DFT results

Measurements on NbSe2 (P63/mmc) find a = 3.45, c = 12.54 Å (X-ray diffraction) and a density of 6.3 g/cm³ (hexagonal, 298 K). When NbSe₂ [P6₃/mmc] is calculated with PBE+D3(BJ), the lattice parameter a is 3.419 Å, the c-axis length is 12.13 Å, the mass density is 6.782 g/cc, the average nearest-neighbor distance is 2.590 Å and the mean interlayer distance is 6.067 Å.
We ran DFT (PBE) on Cu3Al [Pmmn] and found that its lattice parameter a is 4.241 Å, its length of lattice vector b is 5.204 Å, its c-axis length is 4.543 Å, its mass density is 7.208 g/cc, its average nearest-neighbor distance is 2.595 Å and its shortest interatomic distance is 2.591 Å.
We ran DFT (PBEsol) on NaLiNb2O6 [R3] and found that its lattice parameter a is 5.273 Å and its c-axis length is 14.82 Å.
We ran r2SCAN meta-GGA on N at the O position (NO) (next to 1 Ru and 2 Ti) in TiRuO₄ [P4̄2₁m] (12.5% N) and found that its lattice parameter a is 4.645 Å, its c-axis length is 5.966 Å, its ⟨d⟩ from the doped site to its 3 NNs is 2.064 Å and its relative change in volume per atom is 2.375 %.